We ran r²SCAN on ordered MgAl$_{1.5}$Ga$_{0.5}$O$_{4}$ (space group R$\bar{3}$m) (remark: doubtful) and found that its hole mass (harmonic mean over directions) is 2.168 m_e. When Ti2Ni2GeSi (space group R3m) is calculated with DFT-LDA, the hole mass (harmonic mean over directions) is 0.962 m_e. We ran GGA-PBEsol on Ag2Al2SeS3 (space group C2) and found that its hole mass (harmonic mean over directions) is 0.556 m_e, its shear modulus (Hill average) is 19.87 GPa, its Young's modulus (Hill average) is 54.48 GPa, its highest zone-centre vibration of the computed cell is 430.9 cm⁻¹, its energy of mixing from AgAlSe2 and AgAlS2 in the I-42d structure is 3.237 meV/atom and its Poisson's ratio (Hill average) is 0.371. When CaMgSe$_{2}$ (space group R$\bar{3}$m) is calculated with r²SCAN, the hole mass (harmonic mean over directions) is 0.437 m_e. When I$_{2}$O$_{2}$Sn$_{3}$ (space group C2/m) is calculated with r²SCAN, the hole mass (harmonic mean over directions) is 0.430 m_e. When AsBi$_{2}$Se$_{2}$ (space group C2/m) is calculated with r²SCAN (remark: doubtful: the gap is so narrow that the bands may be inverted), the hole mass (harmonic mean over directions) is 0.316 m_e. When BrCa$_{3}$I$_{2}$P (space group Pm) is calculated with rMGGAC, the hole mass (harmonic mean over directions) is 1.555 m_e. We ran SCAN+rVV10 on Li3PSe4 (space group P-43m) and found that its hole mass (harmonic mean over directions) is 1.674 m_e. We ran DFT-LDA on HgP$_{2}$ (space group Pna2$_{1}$) and found that its hole mass (harmonic mean over directions) is 0.411 m_e. We ran HISS on ordered GaP$_{0.5}$As$_{0.25}$Sb$_{0.25}$ (space group Pmm2) (remark: doubtful) and found that its hole mass (harmonic mean over directions) is 0.202 m_e. When AgCuMgSiTe$_{4}$ (space group I$\bar{4}$) is calculated with GGA-PBEsol, the hole mass (harmonic mean over directions) is 0.208 m_e. When CsBaBr3 (space group Pnma) is calculated with AM05, the hole mass (harmonic mean over directions) is 1.697 m_e. We ran WC on F$_{6}$MgPb (space group Fm$\bar{3}$m) (remark: doubtful) and found that its hole mass (harmonic mean over directions) is 2.947 m_e. When Mg$_{3}$Sn$_{2}$Te$_{5}$ (space group C2/m) is calculated with r²SCAN, the hole mass (harmonic mean over directions) is 0.165 m_e. We ran r²SCAN on K$_{3}$Se$_{4}$V (space group I$\bar{4}$3m) and found that its hole mass (harmonic mean over directions) is 0.965 m_e. When InO$_{6}$RuSr$_{2}$ (space group Fm$\bar{3}$m) is calculated with r²SCAN (remark: not the ground state; doubtful), the hole mass (harmonic mean over directions) is 1.829 m_e. When Cd$_{2}$InNaSe$_{4}$ (space group I$\bar{4}$2m) is calculated with GGA-PBEsol, the hole mass (harmonic mean over directions) is 0.287 m_e, the shear modulus (Hill average) is 10.69 GPa, the Young's modulus (Hill average) is 29.48 GPa, the elastic constant C11 is 51.72 GPa, the elastic constant C12 is 36.38 GPa and the elastic constant C13 is 36.38 GPa. When CdCu$_{2}$SeSiTe$_{3}$ (space group Cm) is calculated with r²SCAN, the hole mass (harmonic mean over directions) is 0.216 m_e. When SrMgBr2 (space group R-3m) is calculated with GGA-PBEsol, the hole mass (harmonic mean over directions) is 0.405 m_e, the elastic constant C11 is 15.45 GPa, the elastic constant C12 is 3.34 GPa, the elastic constant C13 is 1.14 GPa and the elastic constant C33 is 7.83 GPa. We ran OFR2 on LaO$_{6}$PbSrTa (space group Cm) (remark: doubtful) and found that its hole mass (harmonic mean over directions) is 2.192 m_e. We ran r2SCAN+D3(BJ)-ATM on Fr2NbSeI5 (space group I4mm) and found that its hole mass (harmonic mean over directions) is 0.873 m_e. We ran HSE on BaSr3AsSbBr2 (space group Pm) (remark: doubtful) and found that its hole mass (harmonic mean over directions) is 0.618 m_e. When BeS$_{4}$Zn$_{3}$ (space group Amm2) is calculated with r2SCAN+D3(BJ), the hole mass (harmonic mean over directions) is 0.478 m_e. We ran r²SCAN on ordered Cd$_{0.25}$Zn$_{0.75}$S$_{0.5}$Se$_{0.5}$ (space group Amm2) and found that its hole mass (harmonic mean over directions) is 0.370 m_e.